Crystal	Symmetry	System	measured	Functional	Remark	Surface energy per unit area [J/m2]
(100) orthorhombic AuCuSn8 surface	C222, No. 21	9.7 Å thick layer	-	DFT (PBEsol)	-	0.67
(10-10) rhombohedral nickel monoaluminide surface	R-3m, No. 166	7.1 Å thick layer	-	EAM (force field)	-	1.78
(11-20) rhombohedral In3GaAlSb5 surface	R3m, No. 160	9.0 Å thick layer	-	r2SCAN meta-GGA	-	0.46
(100) tetragonal In2SbAs surface	P-4m2, No. 115	6.8 Å thick layer	-	SevenNet-l3i5 (machine-learned potential)	-	0.36
(010) monoclinic Al2PSb surface	Cm, No. 8	10.4 Å thick layer	-	DFT-LDA	doubtful: it includes the strain energy of another functional's geometry	0.81
(001) cubic indium surface	I-43d, No. 220	7.3 Å thick layer	In (I4/mmm): mean surface energy 0.63 J/m² (generally measured just below melting point)	r2SCAN meta-GGA	-	0.44
(10-10) hexagonal PtVSi surface	P6_3/mmc, No. 194	14.6 Å thick layer	-	DFT (PBEsol)	-	1.88
(010) orthorhombic AgInSn surface	Amm2, No. 38	5.2 Å thick layer	-	r2SCAN meta-GGA	doubtful: it includes the strain energy of another functional's geometry	0.56
lautite (CuAsS)	-	(010) facet, 3.8 Å thick layer	-	RPBE	-	0.26
(11-20) trigonal PbSi3C4 surface	P3m1, No. 156	4.8 Å thick layer	-	PET-OMat-S (machine-learned potential)	-	1.61
Ag2NiSn	Pmn21	(100) surface, 9.1 Å film	-	SevenNet-l3i5 (machine-learned potential)	-	0.77
(001) fcc titanium surface	-	10.3 Å thick layer	Ti (phase not stated): mean surface energy 1.7 J/m² (high temperature, printed temperature unit doubtful)	CHGNet 0.3.0 (machine-learned potential)	-	0.82
InGa2As3	P3m1	(11-20) surface, 8.4 Å film	-	MACE-MPA-0 (machine-learned potential)	-	0.47
MoGeSi	I4mm	(110) surface, 4.6 Å film	-	PET-OMat-S (machine-learned potential)	-	1.66
vacancy-ordered double perovskite cesium hexachlorotungstate(IV)	-	(110) facet, 10.7 Å thick layer	-	DFT (PBEsol)	-	0.11
(10-11) rhombohedral scandium oxide surface	R-3c, No. 167	8.9 Å thick layer	-	MACE-MPA-0+D3(BJ) (machine-learned potential)	-	2.08